crystal  system  theory  remark  result
the Σ11 (110) twist grain boundary in bcc Ta  -  DFT-r2SCAN  -  smallest distance between two Ta atoms 2.71 Å
wz-GaN:Li,Zr with 4.17% Li and 8.33% Zr as percentages of all cation sites  unstressed, one Ga42Zr4Li2N48 SQS, uniform polarity inversion across the flat-layer hexagonal state  r²SCAN+rVV10  -  cell volume per cation at the saddle point 22.70 Å3; c/a ratio at the transition state 1.398; calculated electronic band gap (at the transition state) 1.68 eV
the reaction MoO2Cl2* + SiI3* → MoO2Cl* + SiClI3* on Si-terminated Mo3Si(110)  -  harmonic transition-state theory on RPBE//rev-vdW-DF2  close to its periodic image, so may depend on the cell's size; further bonds break past the saddle  log10 of the forward rate coefficient in s⁻¹ per surface site at 200 °C, for unit coverages of the reactants -0.4; log10 of the forward rate coefficient in s⁻¹ per surface site at 300 °C, for unit coverages of the reactants 2.0; log10 of the forward rate coefficient in s⁻¹ per surface site at 400 °C, for unit coverages of the reactants 3.6; common logarithm of the rate constant of the back reaction in s⁻¹ per site, at 300 °C and unit coverages -0.8
amorphous In-Ga-Zn-O (In:Ga:Zn = 1:2:1)  O atom (bonded to 2 Ga and 1 Zn; 3.04 Å from the defect) at an O vacancy holding one H (charge -1; as H on metal; the missing O was bonded to 3 Ga; nearest metals In at 1.6 Å, Zn at 1.7 Å, In at 2.6 Å, Ga at 2.7 Å and Zn at 3.9 Å)  HSE06 on r²SCAN geometries  such values missed their lab check; a learned potential made the glass; metals trap two of the electrons, and in HSE06 such forms are almost never as stable as charge +1  C_Q(¹⁷O) 5.78 MHz